Within r2SCAN+rVV10, LiScSe2 [Fd-3m] is found to have a density of 4.30 g/cm³, an energy above competing phases of -69 meV/atom and a cohesive energy of 4.65 eV/atom.